DFT results

| Compound | Space group | System | Theory | Result |
|---|---|---|---|---|
| TiMo6Al | Pm-3, No. 200 | +3% uniaxial strain parallel to [111] | PBE | lattice parameter a 5.021 Å; ρ 8.541 g/cm^3; average distance from each atom to its closest neighbor 2.575 Å; min. Al–1NN distance 2.781 Å; distance from aluminum to the furthest atom in its first coordination sphere 2.834 Å; average transverse strain -1.007 % |
| manganese chromite (MnCr2O4) | I4_1/amd, No. 141 | - | PBE+U | lattice parameter a 6.091 Å; unit cell dimension c 8.546 Å |
| Cr2CN | R-3m, No. 166 | non-spin-polarized | PBE | lattice parameter a 2.872 Å; unit cell dimension c 14.06 Å; ρ 6.446 g/cm^3; average distance from each atom to its closest neighbor 2.018 Å |
| ScCo6InN2 | P4/mmm, No. 123 | - | PBEsol | lattice parameter a 3.784 Å; unit cell dimension c 7.583 Å; ρ 8.278 g/cm^3; average distance from each atom to its closest neighbor 2.047 Å; min. Co–1NN distance 1.880 Å; distance from cobalt to the furthest atom in its first coordination sphere 1.911 Å |